## TiIr [No. 221]
r²SCAN+rVV10 results
density of states within about 0.2 eV of the Fermi level: 1.643 states/eV per atom
energy relative to the Cmmm structure: 127.3 meV/atom

## Pt2Al3 [I4/mmm]
MS2 results
density of states within about 0.2 eV of the Fermi level: 0.247 states/eV per atom

## WGe [P213], -4.5% uniaxial strain along [111]
HSE06 results
density of states within about 0.2 eV of the Fermi level: 0.472 states/eV per atom
energy relative to the unstrained cell: 34.55 meV/atom
uniaxial stress, positive in tension: -16.34 GPa

## LaIn2Al2 [I4/mmm]
PBEsol results
density of states within about 0.2 eV of the Fermi level: 0.517 states/eV per atom
Drude plasma energy (mean over directions): 4.907 eV
Drude plasma energy (in the basal plane): 4.706 eV
Drude plasma energy (along c): 5.285 eV
resistivity times mean free path, ρλ (mean over directions): 14.05 10⁻¹⁶ Ω m²
resistivity times mean free path, ρλ (in the basal plane): 15.57 10⁻¹⁶ Ω m²

## ZrVSe₃Te [No. 156]
r²SCAN+rVV10 results
density of states within about 0.2 eV of the Fermi level: 0.371 states/eV per atom
spin polarisation near the Fermi level: 74.26 %
largest spin moment on one atom: 1.526 μB

## MgLaCu₂ [No. 194]
AM05 results
density of states within about 0.2 eV of the Fermi level: 0.746 states/eV per atom

## TaPdSi [P-62m], on the lattice of ZrPdSi
PBEsol results
density of states within about 0.2 eV of the Fermi level: 0.838 states/eV per atom

## WNi₃Cd₂ [No. 123]
TPSS results
density of states within about 0.2 eV of the Fermi level: 0.585 states/eV per atom

## SrMgCd₂Zn₂ [No. 164]
PBEsol results
density of states within about 0.2 eV of the Fermi level: 0.458 states/eV per atom
Drude plasma energy (mean over directions): 5.628 eV
Drude plasma energy (in the basal plane): 6.438 eV
Drude plasma energy (along c): 3.482 eV
resistivity times mean free path, ρλ (mean over directions): 13.01 10⁻¹⁶ Ω m²
resistivity times mean free path, ρλ (in the basal plane): 10.60 10⁻¹⁶ Ω m²

## AgInTe₂ [No. 160]
MS0 results
density of states within about 0.2 eV of the Fermi level: 0.153 states/eV per atom
mean Fermi velocity: 3.546 10⁵ m/s

## CaLuNi₂As₂ [No. 164]
HSE03+SOC results
density of states within about 0.2 eV of the Fermi level: 0.213 states/eV per atom

## Pt₃Rh [No. 65]
PBEsol results
density of states within about 0.2 eV of the Fermi level: 1.814 states/eV per atom
mean Fermi velocity: 3.417 10⁵ m/s
Drude plasma energy (mean over directions): 7.953 eV
resistivity times mean free path, ρλ (mean over directions): 3.635 10⁻¹⁶ Ω m²